Computed values

KVO2S [P4mm] by PBEsol → heat of formation -1.76 eV/atom
TiZrS4 [P-3m1] by PBE+D3(BJ) → atomic volume 19.9 Å3/atom
VSnS4, 2D form, isotropic in-plane strain of +0.75% by PBEsol → mean nearest-neighbour distance 2.400 Å, separation of the outermost nuclei along the surface normal 2.841 Å, shortest S–neighbor distance in the first coordination shell 2.357 Å, largest S–ligand distance in the first coordination shell 2.591 Å
NiNbS4 [P-6m2] by PBE → density of states N(E) averaged over approximately E_F ± 0.2 eV 0.537 states/eV per atom
In3GaO6 [R-3], R-3 order with 12% unlike pairs by MACE-MPA-0 (machine-learned potential) → atomic volume 12.4 Å3/atom
V3Mn3O8 [R-3m] by PBE+U → heat of formation -2.32 eV/atom
Ge2Sc2S5, 2D form by r²SCAN → computed E_gap 1.24 eV
SiGe [Ama2], ε_[010] = +1%, uniaxial by PBEsol → atomic volume 21.5 Å3/atom
LaLuO3 [P3m1] by PBEsol → total (electronic + ionic) dielectric constant 21.2; vs experiment: LaLuO3 (perovskite, Pnma): static permittivity 22 (single crystal)
WAsBr [P-6m2], under 1 GPa pressure by rev-vdW-DF2 → volumetric strain -1.796 %
V3Fe3Co2 [P-4m2], (001) plane strained biaxially by -0.5% by PBEsol → relative change in the (001) interplanar spacing 0.523 %
Heusler VCo2Si by WC → net spin moment 0.68 μB per atom
half-Heusler LiZnP by PBEsol+D3 → minimum optical phonon frequency ω_min at the Γ point (imaginary modes negative) 257.2 cm^-1
epsilon-FeSi by PBE → atomic volume 11.1 Å3/atom
SnSiO4 [Cmmm], (010) plane strained biaxially by +1.5%, remaining dimensions unchanged by GW (G₀W₀@PBE) → computed E_gap 3.60 eV
HfZrO4 [I4_1/a], ε_[001] = +1.6%, uniaxial by optB88-vdW (remark: doubtful) → m_h* (harmonic average over directions) 1.302 m0
ScIn3N4 [Cm], (001) plane strained biaxially by +2.4%, remaining dimensions unchanged by PBE → average electron effective mass 0.11 m0
Ti3C2Ge MAX phase by PBE → heat of formation -0.90 eV/atom
In3AlN4 [Pm], ε_[100] = +2%, uniaxial by PBEsol (remark: doubtful: the gap is so narrow that the bands may be inverted) → average electron effective mass 0.05 m0
LaYAl2O6 [Pm] by PBEsol → average electron effective mass 0.48 m0
Na4BiFe3O8 [R-3m] by PBE+U → heat of formation -1.71 eV/atom
TiPdSi2 [P4/mmm] by LDA → density of states N(E) averaged over approximately E_F ± 0.2 eV 0.452 states/eV per atom, mean Fermi velocity ⟨v_F⟩ 4.365 10⁵ m/s
PtNi3Si4 [Pm], (001) plane strained biaxially by -2.4%, remaining dimensions unchanged by TPSS → computed E_gap 0.00 eV
GeGa2Te4 [R-3m] by r2SCAN+rVV10 (remark: doubtful: it includes the strain energy of another functional's geometry) → heat of formation -0.16 eV/atom
LuGaAl2S6 [R3] by r2SCAN+rVV10 → m_h* (harmonic average over directions) 0.970 m0
Sr2RuBiO6 [Fm-3m] by LAK (remark: not the ground state) → atomic volume 15.0 Å3/atom
InGe2N [P6_3/mmc] by MACE-MPA-0 (machine-learned potential) → stiffness matrix element C11 11.16 GPa, stiffness matrix element C12 139.6 GPa, stiffness matrix element C13 31.54 GPa, stiffness matrix element C33 56.58 GPa, stiffness matrix element C44 3.03 GPa
high-temperature clinoenstatite (MgSiO3) [C2/c], ε_[010] = +2%, uniaxial by PBEsol → average electron effective mass 0.43 m0
R8 Ge [R-3], (0001) plane strained biaxially by +2.4%, remaining dimensions unchanged by Tersoff (force field) (remark: doubtful: it relaxed to a cell whose proportions differ from the given one's by over 8%) → E_strained − E_unstrained 31.82 meV/atom, average in-plane normal stress (+ tensile, − compressive) 5.874 GPa
NaBiV4O12 [P-1], under 5 GPa pressure by PBEsol → atomic volume 11.6 Å3/atom
HfTaC2 [R-3m] by r²SCAN → heat of formation -1.00 eV/atom
Cd4S3Se [Cm], -3% biaxial strain in the (001) plane by Stillinger-Weber (force field) → E_strained − E_unstrained 18.40 meV/atom, average in-plane normal stress (+ tensile, − compressive) -3.996 GPa